Computed values

Task: estimate the HISS result for N_O + H near the interface of amorphous SiO2 on amorphous InGaZnO4 (distance from interface 1 into the amorphous InGaZnO4: 1.3 Å) (remark: one site in one model; the passivant doesn't stay bonded at the defect; includes a wider rearrangement of the stack; an unsure charge correction; the same calculation in HSE06 missed its lab check).
Answer: Fermi level above the amorphous InGaZnO4 VBM at which charge states +6 and 0 have equal formation energy 2.54 eV

Q: What does DFT (r2SCAN) give for Fe_Ga defect near the interface between amorphous Al2O3 and the amorphous InGaZnO4 beneath it (within a-InGaZnO4, 0.4 Å beyond interface 2, first shell of 5 O) (remark: one site in one model; the glass itself may hold the carrier)?
A: The Fermi level above the amorphous InGaZnO4 VBM at which charge states +1 and 0 have equal formation energy is 0.91 eV.